{"formula": "TiHfBa4Se4S4", "sg": "Cmmm", "xc": "HSE", "calculated band-gap energy [eV]": 0.9}